L10 PtZn, (102) face / r2SCAN meta-GGA / electron work function 4.6 eV
AcInSi (I41md), (110) face / r2SCAN meta-GGA / specific surface energy 0.7 J/m^2